Calculated properties

tetragonal Ta-Mo compound Ta3Mo in I4/mmm, No. 139, (100) facet, 4.6 Å slab
functional: HSE06 hybrid DFT
remark: doubtful: it includes the strain energy of another functional's geometry
γ_surf: 2.8 J/m²

monoclinic magnesium zirconium niobium oxide MgZrNb2O8 in C2, No. 5, neutral Mg on the Nb site (site 2 of 2), 24-atom supercell
functional: r2SCAN+rVV10
M_tot per cell: 3 μB
maximum local spin moment: 0.751 μB

monoclinic Ni-Pt-Pd-Al compound Ni3PtPd3Al in C2/c, No. 15
functional: HSE06 hybrid DFT
remark: doubtful
net spin moment: 0.4 Bohr magnetons per atom

Cd5STe3Se in Cm
functional: HSE06 hybrid DFT
computed band gap E_g: 0.0 eV